GeLi2Se3 (Cc) by r²SCAN+rVV10 => G 13 GPa, elastic modulus 35 GPa
Ac4SbS3 (I4/mmm) by r²SCAN, from the optical spectrum => plasma frequency of the Drude term 4.81 eV